## HfAuAl intermetallic (P-6m2), (11-20) facet, 6.6 Å film
PET-OMat-S (machine-learned potential) results
surface energy σ: 1.57 J/m2

## tritin tetraoxide (1 0 0) surface (Pbam), 18.2 Å film
vdW-DF-C09 results
remark: doubtful: it includes the strain energy of another functional's geometry
surface energy σ: 0.48 J/m2

## Mn2FeGa intermetallic (Fm-3m), (1 1 0) facet, 6.1 Å film
SOGGA results
remark: doubtful: it includes the strain energy of another functional's geometry
surface energy σ: 2.37 J/m2

## Be2ZnTe3 (Cc), (010) surface, 18.3 Å film
r²SCAN+rVV10 results
surface energy σ: 0.53 J/m2

## NbRuNiAl (F-43m), (110) surface, 6.4 Å film
HSE06 hybrid DFT results
remark: doubtful: it includes the strain energy of another functional's geometry
surface energy σ: 2.03 J/m2

## MgY3Pd2CuAl2 (1 1 0) surface (Amm2), 3.8 Å film
GGA-PBEsol results
surface energy σ: 1.48 J/m2

## TiNb10 (C2/m), (001) surface, 6.2 Å film
HSE06 hybrid DFT results
remark: doubtful: it includes the strain energy of another functional's geometry
surface energy σ: 2.57 J/m2

## KCuH2 (C2/m), (110) surface, 4.2 Å film
DFT-LDA results
remark: doubtful: it includes the strain energy of another functional's geometry
surface energy σ: 0.65 J/m2

## TaIr4Al5 intermetallic (P4/mmm), (1 0 1) facet, 8.7 Å film
DFT-LDA results
remark: doubtful: it includes the strain energy of another functional's geometry
surface energy σ: 2.92 J/m2

## Ag2HgSI2 (1 0 0) surface (Cmc2_1), 13.6 Å film
r2SCAN meta-GGA results
surface energy σ: 0.16 J/m2

## B2 RhGa (Pm-3m), (110) surface, 6.4 Å film
MACE-MPA-0 (machine-learned potential) results
surface energy σ: 1.23 J/m2

## Ba5ZnIn2 intermetallic (Pbam), (0 1 0) facet, 21.2 Å film
r2SCAN meta-GGA results
surface energy σ: 0.32 J/m2

## CaZnGa3 intermetallic (I4mm), (1 0 0) facet, 8.3 Å film
PET-MAD-S 1.6 (machine-learned potential) results
surface energy σ: 0.91 J/m2

## TaRu3Ge2 (P4/mmm), (110) surface, 8.5 Å film
HSE12 results
remark: doubtful: it includes the strain energy of another functional's geometry
surface energy σ: 1.67 J/m2

## Nb2CrRu intermetallic (P4/mmm), (1 1 0) facet, 6.6 Å film
r2SCAN meta-GGA results
surface energy σ: 2.56 J/m2

## LaNiCuAl2 (P4/nmm), (100) surface, 6.3 Å film
optB86b-vdW results
remark: doubtful: it includes the strain energy of another functional's geometry
surface energy σ: 1.46 J/m2

## Zr3CoNi2Al3 intermetallic (P-62m), (10-10) facet, 11.7 Å film
DFT-LDA results
remark: doubtful: it includes the strain energy of another functional's geometry
surface energy σ: 2.32 J/m2

## Nb8Mo intermetallic (I4/mmm), (1 0 0) facet, 9.8 Å film
PET-MAD-S 1.6 (machine-learned potential) results
surface energy σ: 2.54 J/m2

## magnesium scandium nitride MgSc2N (P6_3/mmc), (11-20) facet, 4.8 Å film
GAM results
remark: doubtful: it includes the strain energy of another functional's geometry
surface energy σ: 1.55 J/m2

## Hf2BN (0 0 1) surface (Cmcm), 9.5 Å film
GGA-PBEsol results
surface energy σ: 2.91 J/m2

## CaZnPtGe2 (I-4m2), (100) surface, 4.2 Å film
GGA-PBEsol results
surface energy σ: 0.91 J/m2

## beryllium cadmium telluride BeCd3Te4 (I-42m), (1 0 0) facet, 15.7 Å film
MACE-MPA-0 (machine-learned potential) results
surface energy σ: 0.54 J/m2

## nickel copper fluoride NiCuF6 (R-3), (11-20) facet, 7.3 Å film
GGA-PBEsol results
remark: doubtful
surface energy σ: 0.71 J/m2

## potassium sodium niobium selenide K2NaNbSe4 (I-42m), (0 0 1) facet, 10.9 Å film
PET-MAD-S 1.6 (machine-learned potential) results
surface energy σ: 0.29 J/m2

## CoAuIn3 intermetallic (P3m1), (11-20) facet, 6.7 Å film
GGA-PBEsol results
surface energy σ: 0.94 J/m2

## Cu2MnSiS4 (1 0 0) surface (I-42m), 7.9 Å film
r2SCAN meta-GGA results
surface energy σ: 1.07 J/m2

## Cs2Li3Br5 (C2/m), (010) surface, 4.3 Å film
MACE-MPA-0 (machine-learned potential) results
surface energy σ: 0.13 J/m2

## TaPt5 (Cmmm), (100) surface, 9.8 Å film
MACE-MPA-0 (machine-learned potential) results
surface energy σ: 2.20 J/m2

## AgCuZn2 intermetallic (I-4m2), (1 0 0) facet, 5.6 Å film
PET-MAD-S 1.6 (machine-learned potential) results
surface energy σ: 1.24 J/m2

## Hf4SiP (1 0 1) surface (P4/mcc), 10.1 Å film
r²SCAN+SOC results
remark: doubtful: it includes the strain energy of another functional's geometry
surface energy σ: 2.22 J/m2

## HfPdSi (P21/m), (010) surface, 3.9 Å film
HSE12s results
remark: doubtful: it includes the strain energy of another functional's geometry
surface energy σ: 2.15 J/m2

## zirconium titanium germanide ZrTiGe (P-62m), (10-10) facet, 12.2 Å film
PET-MAD-S 1.6 (machine-learned potential) results
surface energy σ: 2.15 J/m2